B1WC gives VNO [P21/c] a calculated band gap Eg of 1.57 eV.
HSE12 gives MoCo2NiAl2 [I4mm, no. 107] (remark: doubtful: it relaxed to a cell whose proportions differ from the given one's by over 8%) a calculated band gap Eg of 0.00 eV.